- CH3NCCH2 adsorbed on Sc/Si-terminated ScSi(010) (axes c < a < b): detailed balance with unit sticking on rev-vdW-DF2 (remark: this method missed its lab check on binding energies) log10 of the rate constant for desorption in s⁻¹ at 200 °C -10.6, log10 of the rate constant for desorption in s⁻¹ at 300 °C -5.6, log10 of the rate constant for desorption in s⁻¹ at 400 °C -2.1
- amorphous In-Zn mixed oxide with a molar In-to-Zn ratio of 1:3, O atom (bonded to 1 In and 3 Zn at 1.96 to 2.18 Å), quenched structure 1, no defects: r²SCAN with semicore states (remark: such values missed their lab check; a learned potential made the glass; the sign means little, as η is near 1) ¹⁷O C_Q 1.60 MHz
- clean (0001) surface of ruthenium, C atom (in C2H6N; bonded to 3 H and N; one of 2 alike) of reacted Sn(NMe2)4 (split into C6H18N3Sn (on Ru) and C2H6N (on Ru)), at a coverage of 0.99/nm²: PBEsol ΔSCF on r²SCAN+rVV10 geometries (remark: its lab check passed, but had no case like this; other products may be lower) binding energy Eb of the carbon 1s level with respect to the Fermi energy after calibration to one experimental line 285.14 eV
- a free-standing (101) film of 5 cation layers cut from tetragonal (P42/nmc) HfO2, indexed on a 3.6 × 3.6 × 5.2 Å cell, with 1 × (O replaced by 2 F) on each face per 45 Å² cell: r²SCAN+rVV10 (remark: not checked against measurements; it may have no barrier to the lower form; only metastable) interlayer spacing between cation layers 1 and 2 (numbered from the surface, averaged over both faces) 2.929 angstrom, interlayer spacing between cation layers 2 and 3 (numbered from the surface, averaged over both faces) 2.938 angstrom
- zinc-blende SiC, B substituting for Si, defect charge -1, carrier-phonon scattering not included: HSE06 (partly with r²SCAN force constants) + T-matrix and Boltzmann transport (remark: the same calculation in r2SCAN missed its lab check on dopants that give free carriers; the defect's scattering is probably a little low) defect density threshold for 10% suppression of κph at T = 300 K 4.1e+19 per cm³, defect density threshold for 50% suppression of κph at T = 300 K 8.2e+20 per cm³
- alpha-Al2O3 [R-3c], Si_i diffusion, path: the lowest for long-range travel within one plane, charge 0: HSE (remark: not checked against measurements) diffusion energy barrier 2.15 eV, activation volume for migration (positive when the barrier increases with pressure) -4.3 Å3, strain derivative of the migration barrier for biaxial strain in the (001) plane (tensile positive) -201 meV/%, (∂Em/∂ε)_min over orientations, uniaxial stress along [100], tension positive -159 meV/%, max. dE_m/dε over orientations (uniaxial stress ∥ [100], tensile ε > 0) 30 meV/%
- unsupported (111) nanosheet comprising 5 cationic layers of orthorhombic Pca21-Hf0.5Zr0.5O2, c-axis polarization, plane-by-plane Hf/Zr alternation, top and bottom each with 2 × (2 F in place of one O) per 45 Å² cell: r²SCAN+rVV10 (remark: not checked against measurements) average bond length d_avg in cation layer 1 counted from the face on the positive side of the polarization 2.125 angstrom, average bond length d_avg in cation layer 2 counted from the face on the positive side of the polarization 2.133 angstrom, average bond length d_avg in cation layer 3 counted from the face on the positive side of the polarization 2.132 angstrom, average bond length d_avg in cation layer 4 counted from the face on the positive side of the polarization 2.128 angstrom, average bond length d_avg in cation layer 5 counted from the face on the positive side of the polarization 2.097 angstrom
- wurtzite AlN [P6_3mc], W interstitial defect: r²SCAN with HSE06 band edges (remark: a lower state may be missing; a further charge may be stable) lower end of the stable charge-state range 0.00 e
- an isolated pair of neutral O and Ni atoms, lowest electronic state found, the interaction energy over the bare nuclei's repulsion: scalar-relativistic r²SCAN (remark: not checked against measurements) interatomic screening function at 0.9 Å separation 0.0110, interatomic screening function at 1 Å separation 0.00651, interatomic screening function at 1.1 Å separation 0.00325, interatomic screening function at 1.2 Å separation 0.000993, interatomic screening function at 1.3 Å separation -0.000498, interatomic screening function at 1.4 Å separation -0.00142
- dissociation of GaF2Br into GaFBr and F in the gas phase: B2GP-PLYP-D3(BJ)//ωB97X-D3(BJ) (remark: not checked against measurements) bond dissociation energy (BDE) at 0 K 5.13 eV
- low-density non-crystalline InGaZnO4 (mass density 4.75 g/cm³), O atom (neighbours Ga at 1.83 Å (which has 4 O), Ga at 1.85 Å (4 O), In at 2.18 Å (5 O), In at 2.40 Å (6 O); 2.96 Å from the defect) at interstitial H (charge -1; as H on metal; nearest metals Ga at 1.6 Å, In at 2.9 Å, Zn at 2.9 Å, In at 3.1 Å and Zn at 3.1 Å): r²SCAN (remark: not checked against measurements; a learned potential made the glass; the structure isn't a minimum in HSE06; usually not the lowest form at this charge; includes a lasting rearrangement of the glass; without the cell's charged background, about 0.2 eV higher per unit of positive charge; with the core hole its sign may differ) initial-state chemical shift of the O 1s binding energy from its mean in the defect-free film -0.25 eV, O 1s BE shift (initial state only, same atom, defective minus pristine) -0.65 eV
- orthorhombic Tl2Mg5 [Ibam], after r2SCAN structural relaxation, unit cell with c < a < b: r²SCAN + Boltzmann transport with a constant mean free path (remark: this method missed its lab check; the bands' parts of the mean Hall coefficient nearly cancel, so unequal scattering could change even its sign) apparent carrier density 1/(e·abs(⟨RH⟩)) at 295 K 18.7 ×10²² cm⁻³, μ_Hall/ℓ (T = 295 K, MFP ℓ in nm) 0.205 cm²/(V s)
- cubic Mo [Im-3m], Y on Mo's site at the 1/2⟨111⟩ screw dislocation, b = 1/2⟨111⟩, line direction ⟨111⟩, defect spacing of 8.1 Å along the line: r²SCAN on PBEsol geometries (remark: this method missed its lab check in other metals) dislocation binding energy Eb (Eb > 0 means attraction) 0.56 eV
- gas-phase abstraction from WO2Cl2 by SiH3 to form WO2Cl and SiH3Cl: transition-state theory with Eckart tunneling on r²SCAN-D4//ωB97X-D3(BJ) (remark: not checked against measurements; overstated, as the saddle lies below the reactants; strong spin-orbit coupling is left out) log10 k at 100 °C (high-pressure limit, k in cm³ molecule⁻¹ s⁻¹) -12.9, log10 k at 200 °C (high-pressure limit, k in cm³ molecule⁻¹ s⁻¹) -13.1, log10 k at 300 °C (high-pressure limit, k in cm³ molecule⁻¹ s⁻¹) -13.1, log10 k at 400 °C (high-pressure limit, k in cm³ molecule⁻¹ s⁻¹) -13.1
- pseudomorphic W on Al(111), 1 monolayer: r²SCAN+rVV10 Φ 5.79 eV, d_min between first-ML atoms and substrate Al 2.71 angstrom, absolute Hirshfeld spin moment per atom of the top layer 0.00 Bohr magnetons, first moment of the top layer's d-projected DOS relative to EF 0.16 eV
- CH2CH2CH2CHCH ring adsorbed on the silicon-terminated (210) face of TiSi (axes ordered b < c < a): rev-vdW-DF2 (remark: this method missed its lab check on binding energies) ΔG of adsorption at 200 °C and a pressure of 10 Pa, harmonic adsorbate model 0.42 eV, ΔG of adsorption at 300 °C and a pressure of 10 Pa, harmonic adsorbate model 0.67 eV, ΔG of adsorption at 400 °C and a pressure of 10 Pa, harmonic adsorbate model 0.92 eV
- the gas-phase dissociative electron attachment e⁻ + RuCpH(CO)2 → RuH(CO)2 + Cp⁻: r²SCAN-D4//ωB97X-D3(BJ) (remark: not checked against measurements) thermochemical threshold at 0 K 2.80 eV
- (001)-oriented freestanding β-Ga2O3 (C2/m) film 6 cation layers thick, indexed on a 12.2 × 3.0 × 5.8 Å cell, 2×1 cell, with 1 × (O added as a peroxide) on each face per 37 Å² cell: r²SCAN on r²SCAN+rVV10 geometries (remark: not checked against measurements) E_surf (mean of both faces, relative to the crystal and free O2 at 0 K) 1.54 J m-2, energy relative to the bulk β (C2/m) phase and free O2 at 0 K 298.3 meV per cation, energy change on O2 uptake by the bare film to form peroxide, per oxygen atom added (negative if favored) -0.172 eV, abs. face-to-face vacuum-level offset 0.00 eV
- the gas-phase dissociative ionization e⁻ + InMe2(AsH3) → InMe(AsH3)⁺ + CH3 + 2 e⁻: ωB97M-V//ωB97X-D3(BJ) (remark: not checked against measurements) thermochemical threshold at 0 K 8.10 eV
- the Σ37 (750)[001] symmetric tilt grain boundary in fcc Cu: GGA-PBEsol (remark: not checked against measurements) work of separation (W_sep) 3.22 J m-2
- gas-phase ion-pair formation e⁻ + Hthd → thd⁺ (rearranged) + H⁻ + e⁻, parent molecule: 2,2,6,6-tetramethyl-3,5-heptanedione (enol), thd: the neutral radical of the 2,2,6,6-tetramethyl-3,5-heptanedionato ligand: ωB97M-V//ωB97X-D3(BJ) (remark: not checked against measurements) thermochemical threshold at 0 K 9.44 eV
- reaction AlH* → Al* + H* on Al-terminated θ-CuAl2(001): rev-vdW-DF2 (remark: this method puts whole depositions too far uphill) reaction energy at infinite separation of the adsorbed species 0.03 eV
- Rh adatom on a free-standing 1T-HfS2 monolayer containing a single top-layer S vacancy: rev-vdW-DF2 on r²SCAN+rVV10 geometries (remark: not checked against measurements) energy barrier for penetration through the sheet from above, measured from the landing site 1.36 eV, crossing barrier from the lower face to the upper face, with the landed adatom as initial state 1.45 eV
- interstitial O in a stack of monoclinic HfO2(010) between W(110) electrodes with 5.6 more O per nm², in the electrode, 3.5 Å from interface 1, 9.4×10¹³ cm⁻²: r²SCAN (remark: one site in one model; includes a wider rearrangement of the stack; only its sign was checked against measurements) electron barrier shift (positive for an increase in effective work function) 0.00 eV
- the gas-phase dissociative electron attachment e⁻ + ZrFCl3 → ZrFCl2 + Cl⁻: B2GP-PLYP-D3(BJ)//ωB97X-D3(BJ) (remark: not checked against measurements) thermochemical threshold at 0 K 1.46 eV
- H on O's site in a stack of monoclinic HfO2(010) between TiN(001) electrodes, 9.9 Å from the electrode's outer plane at interface 1, in the monoclinic HfO2, at a site bonded to 3 Hf, 9.4×10¹³ per cm²: HSE (remark: one site in one model) equilibrium defect charge state at the electrode's Fermi level 1 e, Bader electrons gained by the electrode from the defect 0.46, d_min of the H atom (bond to Hf) 2.1 angstrom, QTAIM atomic charge of H -0.64 e
- cubic Dy2O3 [Ia-3], Ge substituting for Dy, 8a site, CN = 6 (O), d_avg = 2.28 Å: r²SCAN with HSE06 band edges (remark: the host's gap may be too narrow; this method missed its lab check; 4f levels left out) ε(+/-) − Ev 3.59 eV, Ec − ε(+/-) 1.87 eV
- bare NiSi(010), in the setting Pnma, whose b is the shortest axis, I atom (bonded to Si, and to Si of the surface) of intact adsorbed SiH2I2, coverage 0.89 per nm²: PBEsol ΔSCF on r²SCAN+rVV10 geometries (remark: its lab check passed, but had no case like this; the thin slab distorts; the surface is metastable, as it has a lower form; partly dissociated, with a bond stretched by over 18%; at best metastable, as a reacted form is lower) binding energy Eb of the iodine 3d5/2 level with respect to the Fermi energy after calibration to one experimental line 619.88 eV
- HfO2 in the polar orthorhombic Pca2_1 structure with Si replacing 6.25% of the cations, the dopants filling adjacent (001) cation planes of the polar phase in turn, zero external stress, Hf30Si2O64 periodic cell, one domain, index 1 for the long axis and 3 for the polar axis, pointing along P relative to fluorite: HSE (remark: not checked against measurements; uncertain, as one strain is very soft) piezoelectric coefficient d33 -2.1 pm/V, piezoelectric coefficient d31 -8.8 pm/V, piezoelectric coefficient d32 -0.3 pm/V, piezoelectric coefficient d15 -12.1 pm/V, piezoelectric coefficient d24 4.7 pm/V
- monoclinic Al7ScN8 [Cm], In substituting for Al, ordered alloy, Wyckoff position 2a, coordinated by 4 N at an average distance of 1.91 Å: DD-RSH-CAM (remark: this charge state isn't settled) nearest-neighbour In–N distance, charge state +1 2.09 angstrom, off-centre displacement of the In atom at charge +1 0.04 angstrom, nearest-neighbour In–N distance, charge state 0 2.09 angstrom, off-centre displacement of the In atom at charge 0 0.03 angstrom, nearest-neighbour In–N distance, charge state -1 2.14 angstrom, off-centre displacement of the In atom at charge -1 0.16 angstrom
- reaction CH3CH* + O* → CH2CH* + OH* on the Rh(111) surface: optB88-vdW//rev-vdW-DF2 (remark: not checked against measurements) reaction energy at infinite separation of the adsorbed species 0.24 eV
- 180° domain wall on the (10-10) plane in wurtzite Al0.083In0.917N, IDB* zigzag wall, one random alloy configuration, 216-site supercell: r²SCAN+rVV10 (remark: not checked against measurements) domain wall formation energy per unit area 242 mJ/m², mean domain-wall motion barrier (rigid planar wall, one step) 410 mJ/m²